Cd6Te5Se (space group I222) was studied in LDA, where its calculated band gap equals 0.0 eV.

A slab model of the (110) surface of intermetallic Sr2MgAu (~8 Å thick, indexed on the ordered crystal's axes, outermost Au replaced by Pt) was studied in PBEsol, where its calculated band gap equals 0.0 eV.

NbNi2Te2Se (space group P2_1/m) was studied in PBEsol+DMFT, where its calculated band gap equals 0.0 eV.

the strontium niobium oxide Sr2NbO4 (space group I4/mmm) was studied in HSEsol, where its calculated band gap equals 0.0 eV.

Tl2MnSiSe4 (space group I-42m) was studied in HISS (remark: not the ground state), where its calculated band gap equals 1.3 eV.

A free-standing 2D crystal of pyrophyllite dehydroxylate (Al2Si4O11) (2 ML) was studied in r²SCAN+rVV10, where its calculated band gap equals 5.0 eV.

Within HSE06, the manganese hafnium zirconium sulfide Mn2HfZr2S8 (space group C2/m) is found to have a calculated band gap of 1.3 eV.

Within HSE06, a slab model of the (101) surface of intermetallic MgZr2Au3 (film thickness ca. 12 Å, Miller indices {301} in the underlying tetragonal lattice, Hg substitution at the outermost Au positions) is found to have a calculated band gap of 0.0 eV.

V2TaNbO8 (space group Immm) was studied in SCAN+rVV10, where its calculated band gap equals 0.0 eV.

Within r2SCAN, the copper silver antimonide CuAgSb2 (space group Pm) is found to have a calculated band gap of 0.0 eV.

A slab model of the (100) surface of scandium palladium silicide Sc2PdSi2 (~13 Å thick, indexed on the ordered crystal's axes, outermost Sc replaced by Lu) was studied in PBEsol, where its calculated band gap equals 0.0 eV.

Sc2TeSe (space group P6_3/mmc) was studied in HSE06, where its calculated band gap equals 0.0 eV.

Within HSE03, the intermetallic Ta3Au(110) surface (space group P4/mmm) (film thickness 9.5 Å) is found to have a calculated band gap of 0.0 eV. Experimentally, bulk Ta3Au (A15, Pm-3n) has a band gap of 0 eV (a metal, no gap).

Within r2SCAN, the (001) surface of rock-salt CrN (space group Fm-3m) (4.1 Å film) (remark: not the ground state) is found to have a calculated band gap of 0.0 eV.

Sr4Pd3AuZn4 (space group Pm) was studied in r²SCAN+D3(BJ), where its calculated band gap equals 0.0 eV.